First-principles data

Calculations on bulk solid Au(PCl₃)Cl (molecular crystal, space group P21/c, 4 formula units per primitive cell) with rev-vdW-DF2 (remark: this method missed its lab check on differences between like compounds; probably too high, as the crystal has no thermal expansion or disorder) yield a sublimation entropy at 298 K and 1 bar of 184 J/(mol K). With rev-vdW-DF2, we obtain for solid Pt(cod)(Me)Br (molecular crystal, space group P212121, 4 formula units per primitive cell) (remark: this method missed its lab check on differences between like compounds; probably too high, as the crystal has no thermal expansion or disorder) a sublimation entropy at 298 K and 1 bar of 197 J/(mol K). Calculations on solid Nd(C12H22NO2)3 (C12H22NO2 has SMILES CCC(C=C([O-])C(C)(C)C)=NCCOC) (molecular crystal, space group P-1, 2 formula units per primitive cell) with rev-vdW-DF2 (remark: this method missed its lab check on differences between like compounds; probably too high, as the crystal has no thermal expansion or disorder) yield a sublimation entropy at 298 K and 1 bar of 283 J/(mol K).